Q: What does SevenNet-0 (machine-learned potential) give for a neutral In-on-Ir antisite (4-fold site) in SrIr2In2 (P4/nmm) (30-atom cell, from the pure elements)?
A: The formation enthalpy is -0.68 eV.

Q: What does r²SCAN+D3(BJ) give for the neutral S vacancy (VS) (next to 3 Ta) in Hf2TaS2Se4 (#156) (relative to the pure elements, supercell of 36 atoms)?
A: The formation enthalpy is 2.82 eV.